Calculated properties

Formula & Space group & Case & Method & Remark & Result \\
\hline
zincblende cadmium sulfide & F$\bar{4}$3m, #216 & substitutional vanadium on the Cd site & HSE06 & this method missed its lab check & highest thermodynamically stable charge state 1 e; minimum stable charge state 0.00 e \\
gaseous Nb(NH2)2 & - & name: diamidoniobium & binary-encounter-Bethe (BEB) theory on G0W0 levels//ωB97X-D3(BJ) & not checked against measurements & total EI cross section (50 eV) 12.6 Å²; total EI cross section (70 eV) 12.9 Å²; total EI cross section (100 eV) 12.3 Å²; total EI cross section (200 eV) 9.57 Å²; total EI cross section (500 eV) 5.56 Å²; total EI cross section (1000 eV) 3.36 Å² \\
amorphous In-Ga-O with In:Ga = 1:1 & - & In atom (neighbours O at 2.07, 2.15, 2.18, 2.20, 2.27 and 2.28 Å; nearest metal Ga at 3.20 Å; 6.24 Å from the defect) at an O vacancy holding one H (charge 0; as H on metal; the missing O was bonded to 3 In and 1 Ga; nearest metals Ga at 2.1 Å, In at 2.5 Å, In at 2.7 Å, In at 3.2 Å and In at 3.2 Å) & HSE06 on r2SCAN geometries & not checked against measurements; a learned potential made the glass; this method's Ga and In couplings were 30 to 70% too small in two measured radicals; the isotropic part lacks core polarization; this form is never the stable one in HSE06 & isotropic part of the ¹¹⁵In hyperfine tensor 96.0 MHz; principal value of A(¹¹⁵In) with the smallest magnitude 94.0 MHz; A$_{mid}$(¹¹⁵In) (hyperfine principal value of intermediate magnitude) 94.0 MHz; ¹¹⁵In hyperfine coupling tensor principal component (largest in magnitude) 98.0 MHz \\
amorphous In-Ga-Zn-O (In:Ga:Zn = 1:1:2) & - & O atom (neighbours Ga at 1.76 Å (which has 3 O), Zn at 1.97 Å (4 O), Zn at 2.02 Å (5 O); 2.72 Å from the defect) at an O vacancy holding one H (charge +1; as H on metal; the missing O was bonded to 2 Ga and 1 Zn; nearest metals Ga at 1.7 Å, Zn at 2.1 Å, Ga at 2.4 Å, Zn at 3.5 Å and Zn at 3.6 Å) & LAK on r2SCAN geometries & such values missed their lab check; a learned potential made the glass & ¹⁷O quadrupole coupling constant (C_Q) -4.00 MHz; electric field gradient asymmetry parameter 0.22 \\
TS2 for aqueous Si–O hydrolysis of SiF$_{3}$-OSi(OH)$_{3}$ (SiO$_{2}$ cluster model) by H2O & - & 2 further explicit waters, in pure water, associative path; at this point: H transfer & B3LYP-D4/C-PCM & - & Si-O bond distance (bond to the leaving group) 1.663 Å; imaginary frequency magnitude 338 cm⁻¹ \\
amorphous In-Zn-O with In:Zn = 2:1 & - & In atom (bonded to 5 O and 1 H; to 6 O without the defect; 2.26 Å from the defect) at an O vacancy holding two H (charge +2; as one H on metal and a hydroxyl; the missing O was bonded to 4 In; nearest metals In at 2.1 Å, In at 2.3 Å, In at 2.3 Å, In at 2.7 Å and Zn at 3.7 Å) & HSE06 on r2SCAN geometries & such values missed their lab check, which had only other elements; a learned potential made the glass & C_Q(¹¹⁵In) 282 MHz \\
bare Ru(0001) slab & - & C atom (in C6H5S; bonded to H and 2 C, and to Ru of the surface; C-C 1.43 to 1.44 Å, C-surface Ru 2.55 Å; one of 2 alike) of reacted PhSH (split into C6H5S (on Ru) and H (on Ru)), areal coverage of 0.99 per square nanometer & PBEsol ΔSCF on r2SCAN+rVV10 geometries & not checked against measurements; other products may be lower & core-level C 1s binding-energy shift (relative to C bonded to H and 2 C in gaseous PhSH, a weighted mean over 3 such atoms, after adding the adsorbate-free surface's work function) -0.49 eV \\
H-passivated Si(100)-2×1 (one H on every dimer atom) after an uptake of 5.1 HCl/nm² & - & recoil ejection of H from the surface, 1.18 nm² slab at 0 K, H launched at 4.123 eV along the outward normal from 1.55 Å below the top atom, 1 bond to substrate Si, single run & r2SCAN molecular dynamics & - & attractive force drawing H back to the surface after 1.98 fs 2.46 eV/Å; attractive force drawing H back to the surface after 4.31 fs 2.77 eV/Å; attractive force drawing H back to the surface after 7.44 fs 1.59 eV/Å; attractive force drawing H back to the surface after 12.57 fs 0.75 eV/Å; attractive force drawing H back to the surface after 25.32 fs 0.17 eV/Å; attractive force drawing H back to the surface after 62.42 fs -0.04 eV/Å \\
the second transition state in the aqueous cleavage of the Si-O bond of Si(OSiH3)F2-OSiH3 (a cluster model of SiO2) by H3PO4 & - & 1 further explicit water, etchant at 1 mol/L, associative path; at this point: Si-O breaks and H transfer & ωB97M-V/SMD//B3LYP-D4 & - & Wiberg bond order between the central Si and the leaving O 0.45; IAO partial charge of the central Si 1.99 e; leaving O atom charge (IAO) -0.92 e \\
ordered In$_{0.25}$Al$_{0.75}$P & P$\bar{4}$3m, #215 & B$_\text{Al}$, ordered compound, μ$_{i}$ set to the pure elements & HSE06 & not checked against measurements & midgap formation energy 2.18 eV; most stable charge state with the Fermi level at midgap 0.00 e; formation energy (charge 0, Fermi level at VBM) 2.18 eV \\
one Cr atom on free-standing pristine monolayer 1H-MoS2, at 4% biaxial tension & - & where it lands, in a periodic sheet of 81 atoms & HSE06+rVV10 on r2SCAN+rVV10 geometries & the spin state depends on the k-mesh & HOMO energy referenced to vacuum at the atom-bearing face -4.92 eV; LUMO energy relative to the vacuum level on the atom's side -4.56 eV \\
a-InGaZnO$_{4}$ (low density, 4.75 g/cc) & - & H atom (neighbours Zn at 1.75 Å (which has 3 O), Zn at 1.76 Å (3 O), In at 2.33 Å (6 O); nearest O at 2.69 and 2.70 Å) at an O vacancy holding one H (charge 0; as H on metal; the missing O was bonded to 1 In and 3 Zn; nearest metals Zn at 1.8 Å, Zn at 1.9 Å, In at 2.1 Å, Zn at 2.3 Å and Zn at 3.4 Å) & HSE06 on r2SCAN geometries & a learned potential made the glass; this form is never the stable one in HSE06 & site-projected s spin magnetisation (PAW sphere) 0.002 electrons \\
nickel disilicide (NiSi$_{2}$) & Fm$\bar{3}$m, #225 & CaF2 prototype, tensile axis ∥ [100], all other σ$_{ij}$ = 0 & RPBE & the same calculation in r2SCAN missed its lab check; in r2SCAN an instability sets in before the peak & ideal tensile strength (first maximum of the true stress) 26.6 GPa \\
hydroxylated (101) face of α-cristobalite SiO$_{2}$ with 4.9 OH nm⁻² present as single silanols & - & band of the O-H stretch of hydrogen-bonded OH bonded to Si (the higher in wavenumber of 2 such; one mode per cell) at the reacting site after the step Ge-O-H* + HfCl4 → Ge-O-HfCl3* + HCl (earlier: GeCl4 binds at O-H and loses Cl as HCl, then H2O replaces the grafted group's Cl with OH, releasing HCl (three times)), 1.6 nm² per periodic cell & rev-vdW-DF2 & the product may have lower forms & mean internuclear distance r of the bonds taking part in the stretch 0.988 Å \\
niobium trialuminide (NbAl$_{3}$) & I4/mmm, #139 & vacancy-assisted La migration, replacing aluminum, with an aluminum-site vacancy as its partner & optB86b-vdW on r2SCAN geometries & not checked against measurements & vacancy–solute binding energy, positive for attraction 1.20 eV \\
bare monoclinic-phase ZrO$_{2}$ ($\bar{1}$11) substrate & - & surface O atom (bonded to 2 Zr, and to B of the adsorbate; level with the adsorbate-free surface's top heavy atom) beside intact adsorbed BCl3, areal coverage of 0.75 per square nanometer & HSE06 ΔSCF on r2SCAN+rVV10 geometries & its lab check passed, but had no case like this & O 1s binding energy (referenced to the vacuum level of the adsorbate-free surface, calibrated to one measured line) 535.98 eV; binding energy offset of the oxygen 1s photoemission peak from the substrate's own peak 0.80 eV \\
cyclo[C(CH)CCCHCH] adsorbed on Al-terminated D023-ZrAl3(110) & - & - & rev-vdW-DF2 & this method missed its lab check & reaction energy of formation from gaseous CH$_{4}$ and gaseous H$_{2}$ 7.01 eV \\
α-alumina & - & N$_\text{i}$, total spin moment of 1 μB in the +2 charge state and 2 μB in the +1 charge state & r²SCAN & the same atoms are lower as another defect; this method missed its lab check & (1+/2+) CTL above the VBM 1.15 eV; (1+/2+) CTL below the CBM 6.00 eV \\
monoclinic hafnium oxide & - & (W$_\text{Hf}$ + Sr$_\text{Hf}$) complex, charge +1, spin 1/2, about C1 symmetry, nucleus: Sr with 7 O at 2.33 to 2.47 Å, part of the defect, 2.37 Å from the atom with the most spin & HSE06 & this charge is never the stable one; the isotropic part lacks core polarization & ⁸⁷Sr hyperfine principal value A$_{1}$ (ordered by increasing magnitude) -11.0 MHz; intermediate-magnitude principal value of the ⁸⁷Sr hyperfine tensor -11.1 MHz; ⁸⁷Sr A-tensor principal value A$_{3}$ (ordered by increasing magnitude) -26.6 MHz \\
titanium disilicide (TiSi$_{2}$) & Fddd, #70 & Cd$_\text{i}$ & PBEsol on r2SCAN geometries & not checked against measurements; it pushes an atom of Si off its site & Cd defect formation energy (reference: elemental bulk Cd) 4.50 eV \\
HfSiO4 & I41/amd & Y on Hf's site next to Y on Hf's site, charge 0, spin 1, about C2h symmetry, nucleus: O with 1 Si at 1.60 Å and 2 Hf at 2.13 to 2.29 Å, 2.67 Å from the atom with the most spin, mean of 4 alike & DD-PBE0 on HSE06 geometries & - & ¹⁷O isotropic hyperfine coupling constant -1.31 MHz; ¹⁷O anisotropic HFCC A$_{aniso}$ (A∥ = A$_{iso}$ + 2A_aniso) -3.96 MHz; local spin population from Voronoi analysis 0.042 electrons \\
Mn-doped In$_{2}$O$_{3}$ (Ia-3, 9.5×10²⁰ cm⁻³, 3.12% of In sites substituted) & - & periodically repeated neutral dopants, site with 6 O neighbors and point symmetry 2, r2SCAN lattice constants of the pristine host, no SOC & HSE06 on r2SCAN geometries & not checked against measurements; another form is close in energy, and other methods may prefer it & calculated mean energy of the majority-spin Mn d level in the gap relative to the VBM 0.58 eV; calculated bottom of the majority-spin Mn d level in the gap, above the valence band edge 0.57 eV; calculated E$_{top}$ of the majority-spin Mn d gap level − E$_{VBM}$ 0.59 eV; occupancy of the majority-spin in-gap Mn d level 100 %; share on Mn of the majority-spin Mn d level in the gap 33 % \\
tungsten (W) & Im$\bar{3}$m, #229 & Ar$_\text{i}$, Ar dissolved from Ar gas into its most stable position, adjacent to 4 W & RPBE on rescaled r2SCAN geometries & not checked against measurements; the small cell strains the interstitial, raising its energy & E$_{sol}$ (no ZPE) 15.24 eV; zero-point-corrected dissolution energy (zero-point term from r²SCAN) 15.32 eV \\
surface reaction CHC(ads) → C2(ads) + H(ads) on RhAl(110) (Al/Rh termination, Al precoverage 15.8 nm⁻²) & - & slab cell with a surface area of 1.01 nm² & r2SCAN+rVV10//rev-vdW-DF2 & the same calculation in rev-vdW-DF2 missed its lab check on clean surfaces' barriers; the surface itself rearranges; an adsorbed state may be short-lived & activation energy from the adsorbed reactant 1.26 eV \\